Simulation summary

Task: estimate the PBEsol result for BeCdO2 [Pmn2_1].
Answer: ρ 6.153 g/cm3, ⟨dNN⟩ 1.789 angstrom, unit cell dimension a 2.969 angstrom, unit cell dimension b 5.996 angstrom, length of lattice vector c 4.652 angstrom and mean nearest-neighbour (NN) distance of cadmium for a coordination number of 4 2.227 angstrom

Q: What does PBEsol give for B4AsPSb2 [P-42m]?
A: The ρ is 5.415 g/cm3, the ⟨dNN⟩ is 2.078 angstrom, the mean nearest-neighbour (NN) distance of arsenic for a coordination number of 4 is 2.110 angstrom and the mean nearest-neighbour (NN) distance of phosphorus for a coordination number of 4 is 2.015 angstrom.

Task: estimate the PBE result for Sc3InGa2N6 [C2/m].
Answer: ρ 5.810 g/cm3, ⟨dNN⟩ 2.170 angstrom, unit cell dimension a 10.06 angstrom, unit cell dimension b 4.476 angstrom, length of lattice vector c 6.349 angstrom and β (conventional cell) 108.8 °

Task: estimate the PBEsol result for W2MoS8O [Cmmm].
Answer: ρ 3.901 g/cm3, ⟨dNN⟩ 2.265 angstrom, unit cell dimension a 9.064 angstrom, unit cell dimension b 15.61 angstrom, length of lattice vector c 4.430 angstrom and mean nearest-neighbour (NN) distance of oxygen for a coordination number of 2 2.215 angstrom

Q: What does PBEsol give for Ge2SnN4 [R3m]?
A: The ρ is 6.857 g/cm3, the ⟨dNN⟩ is 1.982 angstrom, the unit cell dimension a is 6.006 angstrom, the length of lattice vector c is 14.88 angstrom and the mean nearest-neighbour (NN) distance of tin for a coordination number of 4 is 2.079 angstrom.

Task: estimate the PBEsol result for InAlO3 [C2/m].
Answer: ρ 5.779 g/cm3, ⟨dNN⟩ 1.927 angstrom, unit cell dimension a 11.21 angstrom, unit cell dimension b 3.055 angstrom, length of lattice vector c 6.572 angstrom and β (conventional cell) 104.2 °

Task: estimate the PBE result for AlInBPAs2 [C222_1].
Answer: ρ 4.418 g/cm3, ⟨dNN⟩ 2.311 angstrom, unit cell dimension a 5.420 angstrom, unit cell dimension b 17.04 angstrom, length of lattice vector c 5.426 angstrom and mean nearest-neighbour (NN) distance of indium for a coordination number of 4 2.554 angstrom

Q: What does PBEsol give for Ge3SnSi2N8 [Pm]?
A: The ρ is 4.876 g/cm3, the ⟨dNN⟩ is 1.802 angstrom, the unit cell dimension a is 7.944 angstrom, the unit cell dimension b is 3.076 angstrom, the length of lattice vector c is 8.066 angstrom and the β (conventional cell) is 119.3 °.